* bixbyite In2O3 [Ia-3], Mg–vacancy complex (Mg_In–Va_In), charge -1, spin 1/2, on the In site with 6 O at a mean 2.18 Å and the In site with 6 O at a mean 2.19 Å, about C1 symmetry, nucleus: In with 6 O at 2.11 to 2.47 Å, 2.47 Å from the atom with the most spin: PBEsol on HSE06 geometries (remark: the isotropic part lacks core polarization) isotropic ¹¹⁵In hyperfine coupling a -42.5 MHz, axial ¹¹⁵In hyperfine coupling b (A∥ = a + 2b) -0.37 MHz
* InGaZnO4 [P2/m], Ag incorporated on the Ga sublattice, Ga and Zn ordered in rows, charge -1, spin 1/2, about Cs symmetry, nucleus: In with 6 O at 2.16 to 2.23 Å, 3.68 Å from the atom with the most spin: DD-PBE0 on HSE06 geometries (remark: the isotropic part lacks core polarization) isotropic ¹¹⁵In hyperfine coupling a -13.6 MHz, axial ¹¹⁵In hyperfine coupling b (A∥ = a + 2b) 0.70 MHz
* c-Si, In–Zn complex (In_Si–Zn_Si), charge 0, spin 1/2, about Cs symmetry, nucleus: In with 3 Si at 2.52 to 2.54 Å and 1 Zn at 2.89 Å, part of the defect, 3.94 Å from the atom with the most spin: DD-PBE0 on HSE06 geometries (remark: the cell is far too small for this state; the isotropic part lacks core polarization) isotropic ¹¹⁵In hyperfine coupling a -51.9 MHz, axial ¹¹⁵In hyperfine coupling b (A∥ = a + 2b) 17.9 MHz
* ZB InP, vacant In site, charge -2, spin 1/2, about C3v symmetry, nucleus: In with 4 P at 2.53 to 2.60 Å, 6.37 Å from the atom with the most spin, mean of 3 alike: HSE06 (remark: the isotropic part lacks core polarization) isotropic ¹¹⁵In hyperfine coupling a 28.4 MHz, axial ¹¹⁵In hyperfine coupling b (A∥ = a + 2b) 2.96 MHz